DFT results

We ran r²SCAN on Nb3VRu2 (Cmmm) and found that its number of electrons in occupied 4d states per Nb atom is 4.1, its mean energy of the filled niobium 4d states measured from the Fermi level is -2.82 eV, its number of electrons in occupied 3d states per V atom is 4.0, its mean energy of the filled vanadium 3d states measured from the Fermi level is -1.46 eV, its number of electrons in occupied 4d states per Ru atom is 7.2 and its mean energy of the filled ruthenium 4d states measured from the Fermi level is -3.34 eV. When orthorhombic Hf<sub>3</sub>CN<sub>2</sub> (Immm) is calculated with r²SCAN, the number of electrons in occupied 5d states per Hf atom is 2.4, the mean energy of the filled hafnium 5d states measured from the Fermi level is -4.58 eV, the number of electrons in occupied 2p states per C atom is 3.4, the mean energy of the filled carbon 2p states measured from the Fermi level is -4.13 eV, the number of electrons in occupied 2p states per N atom is 4.2 and the mean energy of the filled nitrogen 2p states measured from the Fermi level is -5.53 eV.